Y2Pd6Sb3 [P-62m], (10-10) face, 6.6 Å thick layer; TM; work function 4.13 eV
NpAsTe [P4/nmm], (100) face, 6.1 Å thick layer; DFT (PBEsol); work function 4.07 eV
LiScIrSb [F-43m], (110) face, 4.5 Å thick layer; vdW-DF-C09; work function 2.13 eV
RuPdP [F-43m], (110) surface, 7.8 Å film; SCAN+rVV10; work function 4.80 eV